Calculated properties

Within r²SCAN, the zinc scandium niobium oxide ZnSc5Nb6O24 (P1) is found to have a mass density of 4.90 g/cm3, a formation energy with respect to competing phases of 42 meV/atom and an E_coh of 6.70 eV/atom.
KCuZrTeSe2 (Cmcm) was studied in HSE06, where its calculated band gap Eg equals 0.5 eV.
Within r2SCAN+U ΔSCF, scaled to measurement, NbZrSr2Rb4O7N (P1) is found to have an estimated energy of the first Ce³⁺ 4f–5d absorption band of 3.04 eV.
Within r2SCAN+U, the sodium iron oxide Na3Fe5O9 (C2/c) is found to have a mean specific surface energy of the Wulff polyhedron of 0.95 J/m^2, a proportion of the equilibrium particle surface occupied by the dominant facet type of 29 %, an ECS flatness of 1.46, an elongation of the equilibrium crystal habit of 1.19, a sphericity of the Wulff shape of 0.89 and an E_f of a 5 nm nanoparticle of -1.659 eV/atom.